Simulation summary

Ru(0001) slab with H adatoms in threefold fcc sites at full monolayer coverage, Xe atom (no bond to the surface) of reacted XeF2 (split into Xe (with no bond to the surface), F (on Ru) and HF (with H from the slab, with no bond to the surface)), adsorbate coverage of 0.99 per nm² by PBEsol ΔSCF on r2SCAN+rVV10 geometries (remark: not checked against measurements; other products may be lower) → core-level Xe 3d5/2 binding-energy shift (relative to Xe bonded to 2 F in gaseous XeF2, after adding the adsorbate-free surface's work function) -4.81 eV